Calculations on In2MoO6 [I-42m, no. 121] with r2SCAN yield a VRH shear modulus G of 49.53 GPa, a Young's modulus E in the Hill approximation of 134.1 GPa, a C11 of 189.8 GPa, a C12 of 145.7 GPa and a C13 of 113.5 GPa.
Calculations on Hf2CoSi2 [C2/m, no. 12] with r2SCAN yield a volume per atom of 15.3 Å3/atom.